With SG4, we obtain for zinc telluride [P6422, no. 181] (ε_biax = -3% in the (10-10) plane) a calculated E_gap of 0.42 eV. As measured, unstrained ZnTe (F-43m) has a band gap of 2.26 eV (298 K).
Calculations on YSc3In2N6 [Amm2] (-2.4% biaxial strain in the (001) plane) with HSE yield a calculated E_gap of 1.70 eV.